With r2SCAN, we obtain for ThNiRhGa₂ [P4/nmm] a bulk modulus K of 141 GPa.